Computed values

a 6-atom Cu cluster on bare GaAs(110) (lowest form found, unreacted with the surface) was studied in r2SCAN+rVV10 (remark: this method missed its lab check; an atom lies within the surface; includes a change of depth between the clusters; a larger cell may hold a lower, longer shape; rests on an intact structure that is metastable against reacting with the surface), where its energy to split into adsorbed clusters of 4 and 2 atoms equals 0.35 eV and its energy to split into adsorbed clusters of 3 and 3 atoms equals 1.21 eV.
a 6-atom aluminum cluster on the bare (110) surface of rutile TiO$_{2}$ (lowest form found, unreacted with the surface) was studied in PBEsol (remark: the same calculation in r2SCAN+rVV10 missed its lab check; a much lower form counts as reacted only by a slightly stretched bond; includes a change of depth between the clusters; rests on an intact structure that is metastable against reacting with the surface; the program warned about an electronic state; depends on the slab's thickness), where its energy to split into adsorbed clusters of 4 and 2 atoms equals -5.48 eV and its energy to split into adsorbed clusters of 3 and 3 atoms equals -5.41 eV.